Calculated properties

Q: What does r²SCAN give for In in I4/mmm (body-centred tetragonal structure, in tension along [110], other stresses relaxed) (remark: in r2SCAN the structure is unstable, or nearly so, even before it's strained; so low a stress is rough, and there may be a later peak; past the peak, where the crystal may have given way)?
A: The true tensile stress at 2.8% strain is 0.23 GPa.

Task: estimate the RPBE result for cubic W (tungsten) in Im-3m, #229 (stretched along [100] with all other stress components relaxed to a constant 8 GPa hydrostatic pressure, stress and strain in excess of their hydrostatic values).
Answer: true tensile stress at 1% strain 4.19 GPa, true tensile stress at 2.5% strain 9.91 GPa, true tensile stress at 5% strain 17.9 GPa, true tensile stress at 7.5% strain 24.2 GPa, true tensile stress at 10% strain 27.8 GPa and true tensile stress at 12.5% strain 28.9 GPa

Q: What does RPBE give for RuAl in Pm-3m (under a constant hydrostatic pressure of 4 GPa, in tension along [111], other stresses relaxed, stress and strain counted from the hydrostatic state) (remark: past the first instability in r2SCAN)?
A: The true tensile stress at 15% strain is 22.7 GPa, the true tensile stress at 17.5% strain is 22.9 GPa, the true tensile stress at 20% strain is 22.6 GPa, the true tensile stress at 22.5% strain is 22.7 GPa, the true tensile stress at 25% strain is 22.8 GPa and the true tensile stress at 27.5% strain is 22.8 GPa.

Q: What does PBEsol give for cubic Rh (rhodium) in Fm-3m, #225 (uniaxial strain ⊥ (111), zero transverse strain)?
A: The true tensile stress at 1.2% strain is 6.62 GPa, the true tensile stress at 3% strain is 15.2 GPa, the true tensile stress at 6% strain is 26.5 GPa and the true tensile stress at 9% strain is 34.5 GPa.